Q: What does r²SCAN+rVV10 and PBEsol+U give for BaCaMnTe3 [Cmcm]?
A: The maximum polar-mode LO frequency ωLO is 224 cm⁻¹.